Computed values

C12H10CdN2O4 [I4122] by r2SCAN+rVV10 -> powder SHG coefficient 0.00 pm/V, largest second-harmonic generation d coefficient for all-parallel polarisations 0.00 pm/V
BiLaCaSrO6 [Pc] by r²SCAN -> powder SHG coefficient 1.75 pm/V, largest second-harmonic generation d coefficient for all-parallel polarisations 2.62 pm/V, Miller δ 0.055 pm/V
19H-carborundum [P3m1] by r²SCAN -> powder SHG coefficient 5.97 pm/V, largest second-harmonic generation d coefficient for all-parallel polarisations 9.62 pm/V, Miller δ 0.034 pm/V
SnPtHf [F-43m] by r²SCAN -> powder SHG coefficient 58.2 pm/V, largest second-harmonic generation d coefficient for all-parallel polarisations 79.4 pm/V, refractive index 3.835, Miller δ 0.023 pm/V
GaAuTi [F-43m] by r²SCAN -> powder SHG coefficient 9.87 pm/V, largest second-harmonic generation d coefficient for all-parallel polarisations 13.5 pm/V, refractive index 4.725, Miller δ 0.001 pm/V
sodalite-type Al6Ca4O12Te by r²SCAN -> powder SHG coefficient 0.67 pm/V, largest second-harmonic generation d coefficient for all-parallel polarisations 0.92 pm/V, refractive index 1.697, Miller δ 0.101 pm/V
Nd2(C3H2O6)3·6H2O [R32] by r²SCAN -> powder SHG coefficient 0.72 pm/V, largest second-harmonic generation d coefficient for all-parallel polarisations 1.04 pm/V, Miller δ 0.281 pm/V
RhSbSe [P213] by r²SCAN -> powder SHG coefficient 13.0 pm/V, largest second-harmonic generation d coefficient for all-parallel polarisations 17.8 pm/V, refractive index 4.435, Miller δ 0.002 pm/V
In2Li2SiS6 [Cc] by r²SCAN -> powder SHG coefficient 4.64 pm/V, largest second-harmonic generation d coefficient for all-parallel polarisations 8.82 pm/V, Miller δ 0.093 pm/V
BiGaTeO6 [P312] by r²SCAN -> powder SHG coefficient 0.77 pm/V, largest second-harmonic generation d coefficient for all-parallel polarisations 1.12 pm/V, Miller δ 0.016 pm/V
In3ZrF7 [P1] by r²SCAN -> powder SHG coefficient 5.81 pm/V, largest second-harmonic generation d coefficient for all-parallel polarisations 10.2 pm/V, Miller δ 0.199 pm/V
AuBrF6 [P21] by r²SCAN -> powder SHG coefficient 2.75 pm/V, largest second-harmonic generation d coefficient for all-parallel polarisations 4.38 pm/V, Miller δ 0.450 pm/V
MgAg2SiS4 [I-4] by r²SCAN -> powder SHG coefficient 3.83 pm/V, largest second-harmonic generation d coefficient for all-parallel polarisations 5.23 pm/V, Miller δ 0.050 pm/V
Na3SrCO7P [P21] by r²SCAN -> powder SHG coefficient 0.23 pm/V, largest second-harmonic generation d coefficient for all-parallel polarisations 0.33 pm/V, Miller δ 0.082 pm/V
Ag2GaAlO4 [I-4] by r²SCAN -> powder SHG coefficient 20.9 pm/V, largest second-harmonic generation d coefficient for all-parallel polarisations 28.5 pm/V, Miller δ 0.630 pm/V
La5SrF17 [P1] by r²SCAN -> powder SHG coefficient 0.16 pm/V, largest second-harmonic generation d coefficient for all-parallel polarisations 0.26 pm/V, Miller δ 0.037 pm/V
BaBi2Ga2O7 [C2] by r²SCAN -> powder SHG coefficient 3.28 pm/V, largest second-harmonic generation d coefficient for all-parallel polarisations 4.61 pm/V, Miller δ 0.168 pm/V
SnNaKF6 [Pna21] by r²SCAN -> powder SHG coefficient 0.02 pm/V, largest second-harmonic generation d coefficient for all-parallel polarisations 0.04 pm/V, Miller δ 0.028 pm/V
InNaBr4 [P212121] by r²SCAN -> powder SHG coefficient 0.56 pm/V, largest second-harmonic generation d coefficient for all-parallel polarisations 0.76 pm/V, Miller δ 0.049 pm/V
strontium lanthanum gallate (SrLaGaO4) [I4mm] by r²SCAN -> powder SHG coefficient 1.78 pm/V, largest second-harmonic generation d coefficient for all-parallel polarisations 1.89 pm/V, Miller δ 0.054 pm/V
Ta2BaN4 [Cc] by r²SCAN -> powder SHG coefficient 7.70 pm/V, largest second-harmonic generation d coefficient for all-parallel polarisations 11.8 pm/V, Miller δ 0.105 pm/V
C18H12N6O4Zn [C2] by r²SCAN -> powder SHG coefficient 0.96 pm/V, largest second-harmonic generation d coefficient for all-parallel polarisations 1.68 pm/V, Miller δ 0.145 pm/V
Zn2InSbO6 [R3] by r²SCAN -> powder SHG coefficient 1.74 pm/V, largest second-harmonic generation d coefficient for all-parallel polarisations 2.64 pm/V, Miller δ 0.049 pm/V
La2SrF8 [Cm] by r²SCAN -> powder SHG coefficient 0.10 pm/V, largest second-harmonic generation d coefficient for all-parallel polarisations 0.19 pm/V, Miller δ 0.034 pm/V